First-principles data

| crystal | symmetry | method | electron effective mass [m_e] |
|---|---|---|---|
| InCrS3 | Cmc21 | HSE06 | 0.96 |
| As3SeS2Cl3 | R3 | r2SCAN+D3(BJ) | 0.42 |